Within PBEsol, a neutral Fe-on-Pt antisite in FeCo2Pt (Pmmm) (32-atom cell) is found to have an average nearest-neighbor outward relaxation at the defect site of -0.038 angstrom and a maximum change in position of a host atom of 0.048 angstrom.
A neutral Mg vacancy in MgTa2O6 (Pmn21) (36-atom cell) was studied in PBEsol, where its average nearest-neighbor outward relaxation at the defect site equals 0.134 angstrom and its maximum change in position of a host atom equals 0.201 angstrom.